Zn<sub>5</sub>Cu<sub>3</sub> [No. 65] was studied in r2SCAN, where its ρ<sub>calc</sub> equals 8.410 g/cc, its ⟨d<sub>NN</sub>⟩ equals 2.560 Å, its lattice parameter a equals 6.936 Å, its cell parameter along the b axis equals 7.657 Å, its unit cell dimension c equals 3.849 Å and its avg. 1NN shell distance (Cu site) equals 2.671 Å.

Ag2Ga2SeSTe2 [No. 5] was studied in HSE06, where its ρ<sub>calc</sub> equals 5.550 g/cc, its ⟨d<sub>NN</sub>⟩ equals 2.480 Å, its lattice parameter a equals 12.81 Å, its cell parameter along the b axis equals 6.300 Å, its unit cell dimension c equals 6.027 Å and its lattice angle β of the conventional cell equals 117.4 degrees.

As measured, RbLuO2 (R-3m) has a density of 7.6 g/cm³ and a = 3.4, c = 19.1 Å (α-NaFeO2 type). RbLuO<sub>2</sub> [No. 166] was studied in HSE06, where its ρ<sub>calc</sub> equals 6.473 g/cc, its ⟨d<sub>NN</sub>⟩ equals 2.341 Å, its lattice parameter a equals 3.449 Å, its unit cell dimension c equals 21.84 Å and its mean distance between the rubidium site and the 2 closest atoms equals 2.540 Å.

Within r2SCAN, MgAgRbCl<sub>4</sub> [No. 107] is found to have a ρ<sub>calc</sub> of 3.181 g/cc, a ⟨d<sub>NN</sub>⟩ of 2.511 Å, a lattice parameter a of 4.742 Å, a unit cell dimension c of 16.68 Å and a mean distance between the silver site and the 9 closest atoms of 3.358 Å.

Na<sub>3</sub>SbSe<sub>4</sub> (sodium selenoantimonate) [No. 121] was studied in r2SCAN, where its ρ<sub>calc</sub> equals 3.203 g/cc, its ⟨d<sub>NN</sub>⟩ equals 2.638 Å, its lattice parameter a equals 6.643 Å and its mean distance between the sodium site and the 4 closest atoms equals 2.893 Å.

HfSiGe<sub>2</sub>O<sub>8</sub> [No. 65] was studied in r2SCAN, where its ρ<sub>calc</sub> equals 6.849 g/cc, its ⟨d<sub>NN</sub>⟩ equals 1.861 Å, its lattice parameter a equals 6.209 Å, its cell parameter along the b axis equals 6.386 Å, its unit cell dimension c equals 5.868 Å and its mean distance between the silicon site and the 6 closest atoms equals 1.813 Å.

In the lab, Te (metallic, P3121) shows a density of 6.25 g/cm³ (293 K). Te [Fmmm] was studied in r2SCAN+D3(BJ), where its ρ<sub>calc</sub> equals 6.861 g/cc, its ⟨d<sub>NN</sub>⟩ equals 3.023 Å, its lattice parameter a equals 4.295 Å, its cell parameter along the b axis equals 4.608 Å, its unit cell dimension c equals 12.48 Å and its avg. 1NN shell distance (Te site) equals 3.023 Å.

PdV<sub>3</sub>N [No. 221] was studied in r2SCAN, where its ρ<sub>calc</sub> equals 7.540 g/cc, its ⟨d<sub>NN</sub>⟩ equals 2.122 Å, its lattice parameter a equals 3.919 Å and its mean distance between the palladium site and the 12 closest atoms equals 2.771 Å.

Ag<sub>2</sub>Ba<sub>2</sub>SeTeH<sub>2</sub> [No. 99] was studied in HSE06, where its ρ<sub>calc</sub> equals 6.139 g/cc, its ⟨d<sub>NN</sub>⟩ equals 2.745 Å, its lattice parameter a equals 4.492 Å, its unit cell dimension c equals 9.370 Å and its mean distance between the hydrogen site and the 4 closest atoms equals 2.670 Å.

SnIn<sub>2</sub>SrO<sub>6</sub> [No. 146] was studied in r2SCAN, where its ρ<sub>calc</sub> equals 6.504 g/cc, its ⟨d<sub>NN</sub>⟩ equals 2.132 Å, its lattice parameter a equals 5.619 Å, its unit cell dimension c equals 14.90 Å and its mean distance between the strontium site and the 6 closest atoms equals 2.524 Å.

Sr<sub>3</sub>NF<sub>3</sub> [No. 11] was studied in HSE06, where its ρ<sub>calc</sub> equals 4.227 g/cc, its ⟨d<sub>NN</sub>⟩ equals 2.495 Å, its lattice parameter a equals 7.108 Å, its cell parameter along the b axis equals 3.800 Å, its unit cell dimension c equals 9.914 Å and its lattice angle β of the conventional cell equals 101.6 degrees.

Ag<sub>4</sub>S<sub>3</sub> [No. 141] was studied in r2SCAN, where its ρ<sub>calc</sub> equals 5.160 g/cc, its ⟨d<sub>NN</sub>⟩ equals 2.389 Å, its lattice parameter a equals 7.267 Å, its unit cell dimension c equals 12.86 Å and its mean distance between the sulfur site and the 4 closest atoms equals 2.427 Å.

Within HSE06, Rb<sub>4</sub>TeHI [No. 107] is found to have a ρ<sub>calc</sub> of 3.395 g/cc, a ⟨d<sub>NN</sub>⟩ of 3.203 Å, a lattice parameter a of 5.518 Å, a unit cell dimension c of 19.19 Å and a ⟨d<sub>NN</sub>⟩ for Rb of 3.074 Å.

Within r2SCAN, Cd<sub>4</sub>Ca<sub>4</sub>SiGe<sub>3</sub> [No. 107] is found to have a ρ<sub>calc</sub> of 5.022 g/cc, a ⟨d<sub>NN</sub>⟩ of 2.904 Å, a lattice parameter a of 6.214 Å, a unit cell dimension c of 14.66 Å, an average distance from Ge to its 9 nearest neighbors of 3.018 Å and an average distance from Si to its 9 nearest neighbors of 3.007 Å.

HgP<sub>2</sub> [No. 12] was studied in PBEsol, where its ρ<sub>calc</sub> equals 7.041 g/cc, its ⟨d<sub>NN</sub>⟩ equals 2.458 Å, its lattice parameter a equals 3.119 Å, its cell parameter along the b axis equals 5.164 Å, its lattice angle β of the conventional cell equals 100.3 degrees and its avg. 1NN shell distance (P site) equals 2.179 Å.

MoTaSi [No. 46] was studied in r2SCAN, where its ρ<sub>calc</sub> equals 11.08 g/cc, its ⟨d<sub>NN</sub>⟩ equals 2.559 Å, its lattice parameter a equals 5.012 Å, its cell parameter along the b axis equals 6.044 Å, its unit cell dimension c equals 6.037 Å and its mean distance between the tantalum site and the 15 closest atoms equals 2.969 Å.